When a (010)-oriented orthorhombic intermetallic PtPd5Cu6 surface [Cmmm] (6.3 Å slab) is calculated with PBEsol, the DOS within ~0.2 eV of EF is 1.395 states/eV per atom.
We ran r2SCAN on a (110)-oriented CsCl-type VRu surface (12.6 Å slab) and found that its DOS within ~0.2 eV of EF is 1.274 states/eV per atom.
When a (110)-oriented tetragonal zirconium titanium carbide ZrTi2C3 surface [I4/mmm] (8.9 Å slab) is calculated with HSEsol, the DOS within ~0.2 eV of EF is 0.121 states/eV per atom.
When a (11-20)-oriented rhombohedral intermetallic MgPt2Zn2Ga2 surface [R-3m] (4.3 Å slab) is calculated with PBEsol, the DOS within ~0.2 eV of EF is 0.476 states/eV per atom.
We ran r2SCAN on a (001) film of SrGe (about 10 Å thick, with Ca for the outermost Sr) and found that its DOS within ~0.2 eV of EF is 0.289 states/eV per atom.
We ran r2SCAN on a (10-10)-oriented hexagonal Pd6Ge2Sb surface [P-62m] (12.3 Å slab) and found that its DOS within ~0.2 eV of EF is 0.234 states/eV per atom.
When monoclinic titanium niobium carbide Ti3Nb2C4 [C2/m] is calculated with HISS, the DOS within ~0.2 eV of EF is 0.256 states/eV per atom.
We ran HSE12+SOC on Ti4FeRh [P4/mmm] and found that its DOS within ~0.2 eV of EF is 0.459 states/eV per atom.
We ran r²SCAN-L on a (110)-cut slab of intermetallic NbPt4Pd2 (roughly 11 angstroms thick, using the ordered phase's crystallographic axes, outermost palladium atoms replaced by gold) and found that its DOS within ~0.2 eV of EF is 0.658 states/eV per atom.
We ran PBEsol on a (11-20)-oriented rhombohedral intermetallic BaNiGa2 surface [R-3m] (10.4 Å slab) (remark: doubtful) and found that its DOS within ~0.2 eV of EF is 0.935 states/eV per atom.
When a (101) film of Sr6Sb3O2 (about 15 Å thick (on the ordered crystal's own axes), with N for the outermost O) is calculated with PBEsol, the DOS within ~0.2 eV of EF is 0.788 states/eV per atom.
We ran HSE06 on a (110)-oriented tetragonal intermetallic Ag4Al surface [I4/m] (13.5 Å slab) and found that its DOS within ~0.2 eV of EF is 0.264 states/eV per atom.